Simulation summary

Al2CNb4 (Fd-3m) by DFT (r2SCAN) => states at the Fermi level per eV per atom of its element (Nb 4d) 0.43, states at the Fermi level per eV per atom of its element (Al 3p) 0.062, states at the Fermi level per eV per atom of its element (C 2p) 0.072
In2Rh3Sc2 (R-3m) by DFT (r2SCAN) => states at the Fermi level per eV per atom of its element (Sc 3d) 0.38, states at the Fermi level per eV per atom of its element (Rh 4d) 0.30, states at the Fermi level per eV per atom of its element (In 5s) 0.047, states at the Fermi level per eV per atom of its element (In 5p) 0.48
Au4In2Sc3Zn2 (P-3m1) by DFT (r2SCAN) => states at the Fermi level per eV per atom of its element (Sc 3d) 0.92, states at the Fermi level per eV per atom of its element (Au 5d) 0.073, states at the Fermi level per eV per atom of its element (Zn 3d) 0.009, states at the Fermi level per eV per atom of its element (In 5s) 0.042, states at the Fermi level per eV per atom of its element (In 5p) 0.52
NiSn5Y3 (P-62m) by DFT (r2SCAN) => states at the Fermi level per eV per atom of its element (Y 4d) 0.86, states at the Fermi level per eV per atom of its element (Ni 3d) 0.53, states at the Fermi level per eV per atom of its element (Sn 5s) 0.096, states at the Fermi level per eV per atom of its element (Sn 5p) 0.35
Cs2Cu5Se4 (Cmcm) by DFT (r2SCAN) => states at the Fermi level per eV per atom of its element (Cu 3d) 0.35, states at the Fermi level per eV per atom of its element (Se 4p) 0.52
La2Ni4GeSi3 (P-4m2) by DFT (r2SCAN) => states at the Fermi level per eV per atom of its element (La 5d) 0.76, states at the Fermi level per eV per atom of its element (La 4f) 0.083, states at the Fermi level per eV per atom of its element (Ni 3d) 0.62, states at the Fermi level per eV per atom of its element (Ge 4s) 0.025, states at the Fermi level per eV per atom of its element (Ge 4p) 0.28, states at the Fermi level per eV per atom of its element (Si 3p) 0.47
Au2CuLa8 (C2/m) by DFT (r2SCAN) => states at the Fermi level per eV per atom of its element (La 5d) 0.88, states at the Fermi level per eV per atom of its element (La 4f) 0.12, states at the Fermi level per eV per atom of its element (Cu 3d) 0.10, states at the Fermi level per eV per atom of its element (Au 5d) 0.062
Pd3Pt4V2 (C2/m) by DFT (r2SCAN) => states at the Fermi level per eV per atom of its element (V 3d) 1.42, states at the Fermi level per eV per atom of its element (Pd 4d) 0.52, states at the Fermi level per eV per atom of its element (Pt 5d) 0.58